Computed values

PBEsol run on Y₂Sn₃Sb (I4₁/amd, No. 141), neutral vacant Y site (Va_Y), supercell of 24 atoms finished: density of states within about 0.4 eV of the Fermi energy = 0.480 states/eV per atom
BLYP run on ZrNbW4 (F-43m), Sc substituting for Zr, 1 in 4 finished: density of states within about 0.4 eV of the Fermi energy = 0.573 states/eV per atom